DFT results

With DFT-PBEsol, we obtain for a neutral Cd vacancy in a sheet of MgCdCl4 (24-atom cell, from the pure elements) a formation enthalpy of 5.01 eV. Calculations on a neutral W-site vacancy (V_W) (site 2 of 2) in intermetallic W3Ag (P2/m, No. 10) (24-atom cell, Ag-rich) with MACE-MPA-0 (machine-learned potential) yield a formation enthalpy of 2.31 eV. With MACE-MPA-0 (machine-learned potential), we obtain for a neutral In-site vacancy (V_In) (next to 3 As and 1 P) in In3PAs2 (Imm2, No. 44) (30-atom cell, from the pure elements) a formation enthalpy of 2.26 eV. With PBE+D3, we obtain for a neutral H interstitial in alpha-Ga4GeO8 (C2/m) (26-atom cell, from the pure elements) (remark: doubtful: it includes the strain energy of another functional's geometry) a formation enthalpy of 1.13 eV. Calculations on a neutral Be-site vacancy (V_Be) (site 3 of 3) in Be3Cd3S5Se (P3m1, No. 156) (36-atom cell, from the pure elements) with DFT-PBEsol yield a formation enthalpy of 3.87 eV. Calculations on a neutral Sc-site vacancy (V_Sc) in intermetallic LiCoSc2 (Fm-3m, No. 225) (32-atom cell, from the pure elements) with DFT-PBEsol yield a formation enthalpy of 1.92 eV. With DFT-r2SCAN, we obtain for neutral antisite Pt on the Sc sublattice (Pt_Sc) in intermetallic CaScPt4 (F-43m, No. 216) (24-atom cell, from the pure elements) a formation enthalpy of 2.48 eV. Calculations on neutral antisite Nb on the Li sublattice (Nb_Li) in ilmenite-type LN (40-atom cell, from the pure elements) with SevenNet-0+D3(BJ) (machine-learned potential) yield a formation enthalpy of 1.86 eV. With DFT-PBEsol, we obtain for neutral antisite Ti on the Nb sublattice (Ti_Nb) in NbTi3CN3 (R3m, No. 160) (32-atom cell, from the pure elements) a formation enthalpy of -1.10 eV. With DFT-PBE, we obtain for a neutral Ba vacancy (4-fold site) in Ba2Ta2O7 (Imma) (44-atom cell, from the pure elements) a formation enthalpy of 8.03 eV. Calculations on a neutral Ga-on-Cu antisite in Cu2GaInO4 (P-3m1) (32-atom cell, from the pure elements) with DFT-r2SCAN yield a formation enthalpy of 0.18 eV. Calculations on a neutral Al-site vacancy (V_Al) (next to 11 Al and 1 Cu) in intermetallic CuAl6 (C2/m, No. 12) (28-atom cell, Cu-rich) with SevenNet-l3i5 (machine-learned potential) yield a formation enthalpy of 0.33 eV.